Crystal & Space group & System & Method & Remark & Result \\
\hline
Si0.5Ge0.5(100)-(2×1) slab with every dimer atom bonded to a single H & - & etch step (*Ge)(*GeH)(*Si)SiH + HF(g) + HF(g) → (*Ge)(*GeH)(*Si)SiF + HF(g) + H2(g) (HF replacing H, with a second HF as the proton's relay), one Si at the site coordinated before the step to H at 1.49 Å, Si at 2.36 Å and Ge at 2.40 and 2.45 Å, 1.22 nm² simulation cell & r2SCAN+rVV10 & one random arrangement of the alloy & ω_imag at the TS, lower bound on its absolute value 952 cm-1 \\
amorphous In-Ga-O with In:Ga = 1:5 & - & Ga atom (bonded to 4 O; 3.85 Å from the defect) at an O vacancy holding one H (charge +1; as H on metal; the missing O was bonded to 3 Ga; nearest metals Ga at 1.8 Å, Ga at 1.8 Å, Ga at 2.2 Å, Ga at 3.5 Å and Ga at 3.9 Å) & DFT-r2SCAN & such values missed their lab check; a learned potential made the glass & ⁷¹Ga quadrupolar coupling constant C_Q -10.3 MHz; electric-field-gradient (EFG) asymmetry η 0.60 \\
amorphous SiO2 surface with an OH density of 4.1 nm⁻² & - & reaction [C2H3O2]* + HfCpCl3 → Cl* + [C2H3O2]Hf(C5H5)Cl2 (HfCpCl3 = trichloro(cyclopentadienyl)hafnium) at a full inhibitor layer of acetic acid (bound by AcOH + OH* → C2H3O2* + H2O; 3.4 per nm²), supercell area 1.45 nm², p_gas = 10 Pa & transition-state theory on HSE06-D3(BJ)//r2SCAN+rVV10 & not checked against measurements; an unconfirmed saddle; one patch of a glass that a learned potential made; the slab has a lower form; with estimated vibrations & common logarithm of the net per-site reaction rate in s⁻¹ at 150 °C, competition from other reactions ignored -5.9; common logarithm of the net per-site reaction rate in s⁻¹ at 250 °C, competition from other reactions ignored -5.3; common logarithm of the net per-site reaction rate in s⁻¹ at 350 °C, competition from other reactions ignored -4.8 \\
gas-phase reaction AsMe3 + HF → AsMe2F + CH4 & - & - & PBE0-D3(BJ) & - & 298 K reaction enthalpy -50.0 kJ/mol; reaction entropy ΔS_r (298 K, 1 bar) 9 J/(mol K) \\
the aqueous cleavage of the Si-O bond of Si(OH)3-OAl(OH)2(H2O) (a cluster model of a silicate of Al) by OH⁻ & - & 3 further explicit waters, etchant at 1 mol/L, associative path & ωB97M-V/C-PCM//B3LYP-D4 & this method missed its lab check; includes the metal's uptake of water; the metal may hold too few waters; forms with a further bridge, which can be much lower, were left out & Gibbs energy change ΔG for forming the prereaction complex from the separated reactants at 25 °C -92.6 kJ/mol; free energy of TS1 with respect to the isolated reactants at 25 °C (Si–O formation with 2 H transfers) 27.7 kJ/mol; ΔG_IM relative to the sum of the isolated reactants (adduct intermediate, T = 25 °C) -28.3 kJ/mol; Gibbs energy at 25 °C of the second transition state, where the silicon–oxygen bond breaks, referenced to infinitely separated reactants -29.6 kJ/mol; product-complex free energy at 25 °C, referenced to the free reactants -66.0 kJ/mol \\
a free-standing (001) film of 6 cation layers cut from antipolar orthorhombic (Pbca) HfO2 & - & indexed on a 10.0 × 5.2 × 5.0 Å cell, with 2 H2O taken up on each face per 52 Å² cell & r2SCAN on r2SCAN+rVV10 geometries & not checked against measurements & energy measured from the monoclinic (P21/c) bulk and a reservoir of free H2O at 0 K 257.0 meV per cation; bulk energy difference ΔE, parent phase minus monoclinic (P21/c) phase 44.1 meV per cation \\
monoclinic Ta2Se3 & P21/m, no. 11 & r2SCAN cell and atomic positions, with c > a > b & DFT-PBEsol & - & average carrier speed at the Fermi level 3.06 ×10⁵ m/s \\
a-InGaZnO4 (low density, 5.53 g/cc) & - & Ga atom (bonded to 4 O; 3.95 Å from the defect) at an O vacancy holding two H (charge +2; as one H on metal and a hydroxyl; the missing O was bonded to 2 In and 1 Zn; nearest metals In at 2.1 Å, In at 2.1 Å, Zn at 2.6 Å, Zn at 3.6 Å and Zn at 3.6 Å) & DFT-r2SCAN & not checked against measurements; a learned potential made the glass; without the cell's charged background, about 0.2 eV higher per unit of positive charge; with the core hole its sign may differ & initial-state ΔBE(Ga 1s) vs. the Ga mean in the defect-free film 0.25 eV; initial-state gallium 1s core-electron binding energy minus that of the same atom without the defect 0.03 eV \\
amorphous In-Zn-O with In:Zn = 1:2 & - & O atom (bonded to 4 Zn; 3.56 Å from the defect) at an O vacancy (charge 0; the missing O was bonded to 2 In and 2 Zn; nearest metals Zn at 1.7 Å, In at 1.8 Å, In at 2.1 Å, Zn at 2.9 Å and Zn at 3.5 Å) & HSE06 on r2SCAN geometries & such values missed their lab check; a learned potential made the glass; it may ionize in a larger cell & ¹⁷O C_Q -0.78 MHz \\
gaseous ScCl3(NCMe) & - & NCMe: acetonitrile & PBE0-D3(BJ) & - & interatomic distance between the central scandium atom and the chlorine atom of the ligand 2.294 Å; interatomic distance between the central scandium atom and the nitrogen atom of the ligand 2.229 Å; intrinsic atomic orbital partial charge on the central scandium 1.23 e; q_Bader(Sc), central atom 2.02 e \\
SiMe3(OMe) adsorbed on Ru(0001), with a quarter layer of O in hcp hollows (2×2) & - & 0.99 intact molecules per nm² & rev-vdW-DF2 & not checked against measurements & binding energy to the surface (negative if bound) -0.72 eV \\
SiO2 (amorphous, Si:OH = 6:1, model formula Si36O75H6) & - & one Ne atom, lowest-energy solute site in one amorphous cell, centred 3.15 Å from the nearest atom of the solute-free host, minimum solute–host separation r(Ne–O) = 3.15 Å & PBE0-D3(BJ) on r2SCAN+rVV10 geometries & not checked against measurements; the glass is a bond-switching model & incorporation energy E_inc (free-gas reference, negative means bound) -0.09 eV \\
tetragonal AlRe2 & I4/mmm, no. 139 & Re_i & PBEsol + transition-state theory with r2SCAN vibrations & the same calculation in r2SCAN missed its lab check on diffusion in compounds; a lower path may exist & log10 of the defect diffusion coefficient along the c axis in cm²/s at 300 °C -7.7 \\
short-circuited Mo(110)/Hf0.5Zr0.5O2(001)/Mo(110) capacitor with a polar Pca2_1 film & - & 8 cation planes thick, ordered alloy, bcc Mo strained to fit the film, abrupt single-domain model, polarization counted from cubic fluorite, with 1/2 N added for each outermost cation at its top interface, at the bottom electrode & TASK on r2SCAN+rVV10 geometries & the same calculation in r2SCAN+rVV10 missed its lab check; includes any change in the interface's bonding & n-type SBH difference between polarization states (away from minus toward the electrode) 0.14 eV \\
gaseous Mo(NtBu)H⁻ & - & triplet, anion of: (tert-butylimido)hydridomolybdenum & PBE0-D3(BJ)//ωB97X-D3(BJ) & the singlet is spin-contaminated, so the true gap is probably about twice this; a ground state's spin is unsure & singlet–triplet splitting ΔE_ST (singlet minus triplet, no ZPE) 0.31 eV \\
Si on the Mo site at the (103)[010] symmetric tilt grain boundary in C11b MoSi2 & - & lowest-energy site, one antisite per 0.99 nm² & DFT-r2SCAN & - & nearest-neighbour Si-Si distance of the antisite atom 2.50 Å; minimum Si-Mo separation at the Si antisite 2.84 Å; QTAIM charge of the Si antisite atom -0.10 e; atomic volume of the Si antisite from Voronoi tessellation 14.2 Å³ \\
4H-carborundum & P63mc, no. 186 & nearest-neighbor F_i–B_Si pair, 4H structure, net charge 0, Cs-symmetric geometry & PBEsol at r2SCAN's lattice & the structure may be metastable in r2SCAN & F-C bond distance at the defect site 1.480 Å; B-F bond distance at the defect site 1.534 Å \\
Al on Hf's site in a stack of amorphous HfO2 between Pt(111) electrodes & - & 3.1 Å from the electrode's outer plane at interface 1, in the amorphous HfO2, at a site bonded to 6 O, 9.9×10¹³ per cm² & LAK & one site in one model; run without spin; not checked against measurements & E_f at the electrode Fermi level, relative to fcc Al and hcp Hf 2.09 eV \\
gaseous InCl(NH2)⁻ & - & singlet, anion of: amidochloroindium & ωB97X-D3(BJ) & - & R_In–Cl 2.573 Å; R_In–N 2.124 Å; Cl-In-N bond angle 91 deg \\
CH3CCCCH2* → CH2CCCCH2* + H* on Ru/Si-terminated RuSi(110) with the CsCl structure & - & - & harmonic transition-state theory on optB88-vdW//rev-vdW-DF2 & the same calculation in rev-vdW-DF2 missed its lab check on barriers & log10(k_f/s⁻¹) at 200 °C 4.5; log10(k_f/s⁻¹) at 300 °C 6.0; log10(k_f/s⁻¹) at 400 °C 7.0; log10 of the reverse rate constant in s⁻¹ at 300 °C, per site at unit coverages 7.8 \\
aqueous equilibrium [Sb(OH)4]⁻ + C2H2O4 ⇌ [Sb(C2O4)(OH)2]⁻ + 2 H2O & - & ligand, in any protonation state: oxalate & ωB97M-V/C-PCM//B3LYP-D4 with no outer waters & not checked against measurements, and ωB97M-V/SMD's mean absolute error on binding constants is 8.1 log units & logarithm of the equilibrium constant (log_10 K) at 25 °C 18.7 \\
reaction NbBr5(g) + 13/4 SiH3N(CH3)2(g) → NbSi2(s) + 5/4 SiBr4(g) + 13/4 CH3NCH2(g) + 13/2 H2(g) & - & - & ωB97M(2) with measured sublimation enthalpies and rev-vdW-DF2's formation energy of the solid & the same calculation in ωB97M-V missed its lab check & 298 K reaction enthalpy 1.68 eV \\
Si2ON2 & Cmc21 & interstitial Mg & G₀W₀@r2SCAN + r2SCAN relaxation energies & a lower state may be missing; the carriers may be the host's own; an unsure finite-size correction; the host's gap may be too narrow; the carriers probably lie mostly on the host's atoms; not converged with the cell's size; not checked against measurements & (2+/0) transition level above the valence band 4.81 eV \\
OH-terminated amorphous Al2O3 (7.2 OH nm⁻²) & - & surface Al atom (bonded to 5 O, and to F of the adsorbate; 2.0 Å below the adsorbate-free surface's top heavy atom) beside intact adsorbed CH3F, surface concentration Γ = 0.90 nm⁻² & r2SCAN+rVV10 & one small patch, and a learned potential made the glass; the surface is metastable, as it has a lower form & shortest Al-O bond distance 1.82 Å; maximum bond distance r_max(Al–O) 2.00 Å; surface–adsorbate Al–F bond length 2.04 Å \\
layered hexagonal (held flat) AlN with Er on 4.17% of the cation sites & - & stress-free, one quasi-random Al46Er2N48 cell & HSE06 on r2SCAN+rVV10 geometries & not checked against measurements; 4f levels left out & valence band offset relative to the wurtzite phase (anion-aligned) 1.25 eV; conduction band minimum relative to that of the wurtzite phase, anion-aligned 0.26 eV \\
zinc-blende gallium(III) phosphide & F-43m, no. 216 & Mg_i, +2 charge state, excluding phonon scattering by free carriers & HSE06 (partly with r2SCAN force constants) + T-matrix and Boltzmann transport & the same calculation in r2SCAN missed its lab check on dopants that give free carriers; the defect's scattering is probably a little low & critical defect concentration for a 10% drop in κ_L at room temperature 9.2e+18 cm^-3; critical defect concentration for a 50% drop in κ_L at room temperature 1.4e+20 cm^-3 \\
diffusion of the interstitial H along the Σ7 (321)[-111] symmetric tilt grain boundary in diamond-cubic Si & - & charge +1 & DD-PBE0 & not checked against measurements; no finite-size charge correction & migration activation energy E_a,m parallel to [-111] 0.90 eV; migration activation energy E_a,m parallel to [1-45] 0.94 eV; minimum migration barrier over directions, relative to the bulk value 0.44 eV \\
F_i defect in amorphous Ga-Zn oxide, cation ratio Ga:Zn = 2:1 & - & at a site where it rests at charge -1 as a fluoride ion, with F bonded to Ga at 1.87 Å, Fermi level at the conduction band minimum, against ½F2 & HSE06 (relaxed in HSE06) & a learned potential made the glass; not checked against measurements; one site in one model & formation energy at charge -1 -3.58 eV \\
tetragonal (P42/nmc) Hf0.5Zr0.5O2 with Ga on 6.25% of the cation sites and compensating vacancies on 1.56% of the O sites & - & clamped to the polar phase's (001) plane at -3% biaxial strain, in its own lowest orientation, one quasi-random Hf15Zr15Ga2O63 cell & DFT-PBEsol & not checked against measurements & shortest pseudocubic lattice parameter 4.872 Å; length of the middle pseudocubic axis 5.078 Å; longest edge of the pseudocubic cell 5.220 Å \\
the gas-phase reaction ZnH(CF3) → Zn + CHF3 & - & - & r2SCAN-D4//PBE0-D3(BJ) & not checked against measurements; the program warned about an electronic state & single-step enthalpy barrier at 298 K 290.7 kJ/mol \\
orthorhombic RuTiSi & Ima2, no. 46 & geometry optimized at the r²SCAN level, axis convention c < a < b & PBEsol + Boltzmann transport with a constant relaxation time & the same calculation in r2SCAN missed its lab check on Hall coefficients for a constant mean free path; a component's sign depends on the scattering that is assumed; so anisotropic that a polycrystal's value can lie far from the mean & weak-field ordinary Hall coefficient at 295 K with the magnetic field along the a axis -2.25 ×10⁻¹⁰ m³/C; low-field Hall coefficient R_0 for H ∥ b at T = 295 K 7.17 ×10⁻¹⁰ m³/C; ordinary Hall resistivity per unit field ρ_H/B at 295 K for weak B along c (negative for electron-like conduction) -4.62 ×10⁻¹⁰ m³/C; low-field ordinary Hall constant at 295 K, averaged over field directions (positive if hole-like) 0.102 ×10⁻¹⁰ m³/C \\
germanium-doped wurtzite AlN (12.5% of the cation sites) with 4.17% compensating cation vacancies & - & zero external stress, single Al40Ge6N48 SQS cell, concerted ferroelectric switching via layered hexagonal geometry & HSE06 on r2SCAN+rVV10 geometries & not checked against measurements & polarization reversal barrier 225.2 meV per formula unit \\